Calculated properties

BaMgAg in Pnma by DFT-PBEsol -> bulk modulus 29 GPa
Sc₂Rh₄ZnSn in R3̄m, rhombohedral, In_Zn, 1-in-4 replacement by N12 (remark: doubtful: it includes the strain energy of another functional's geometry) -> substitution energy -0.04 eV
Ca₂Pt₃PdAl₄ in P4̄m2, tetragonal, Au_Pt (4-fold site), 1-in-12 replacement by hybrid DFT (HSE06) -> density of states within about 0.4 eV of the Fermi level 0.392 states/eV per atom
MgCd₄S₂Se₃ in Cm, monoclinic, Cl_S (next to 4 Cd), 1-in-6 replacement by DFT (r2SCAN) -> lattice constant a 7.384 Å, lattice constant b 4.266 Å, lattice constant c 17.59 Å, mean distance from the doped site to its 4 nearest neighbours 2.789 Å, change in volume per atom 2.064 %
Rh₈Al(110) surface in I4/mmm, tetragonal, 11.3 Å thick layer by r2SCAN+D3(BJ) -> density of states within about 0.2 eV of the Fermi level 1.357 states/eV per atom
BeHgZnTe₃ in Imm2, orthorhombic by MS1 (remark: doubtful: it includes the strain energy of another functional's geometry) -> formation energy -0.34 eV per atom
Hf2ZrTiSe8 in P2/m, Y substituting for Hf, 1 in 6 by r2SCAN+D3(BJ) -> substitution energy -0.19 eV
Mn3FeCo10 in Pm by DFT-PBEsol -> density 9.314 g/cm³, mean distance to the nearest neighbour 2.422 Å, lattice constant a 4.231 Å, lattice constant b 2.442 Å, lattice constant c 14.05 Å, β of the conventional cell 95.78 °
LaIrSn₃(100) surface in I4mm, tetragonal, 9.5 Å thick layer by optPBE-vdW -> work function 4.22 eV
GeBrAt in P3m1 by HLE17 -> calculated widest gap near the Fermi level 2.443 eV, calculated gap between filled and empty levels 2.443 eV
Ni₃Ga₇ in Im3̄m, cubic, neutral Niᵢ, supercell size: 40 atoms by DFT (r2SCAN) -> largest shift of a host atom 0.111 Å
BaAlP₂O₈ in P3̄m1, trigonal by DFT (r2SCAN) -> density of states within about 0.4 eV of the Fermi level 0.500 states/eV per atom